First-principles data

With a learned potential, on a structure that it relaxed and DFT didn't, we obtain for GaFe (P4/mmm) (partner: Fe(110), face: (1 0 1)) a work of adhesion to Fe(110) from a machine-learning potential (structure relaxed with the potential, not with DFT) of 3.94 J m⁻², a wetting ratio with Fe(110) from a machine-learned potential (structure relaxed with that potential, not with DFT) of 0.70 and a ML-potential excess energy per unit area of the interface with Fe(110) (relaxed with the same potential only, not with DFT) of 0.11 J m⁻².